DFT results

Crystal & System & Functional & Remark & ¹⁷O quadrupolar coupling constant C_Q [MHz] \\
\hline
underdense amorphous InGaZnO$_{4}$ of density 5.53 g/cm³ & O atom (bonded to 1 In, 2 Ga and 1 Zn; 3.34 Å from the defect) at interstitial H (charge +1; as a hydroxyl; nearest metals Ga at 2.3 Å, Zn at 2.6 Å, Zn at 2.7 Å, Ga at 2.9 Å and In at 3.1 Å) & HSE06 on r2SCAN geometries & such values missed their lab check; a learned potential made the glass & 3.01 \\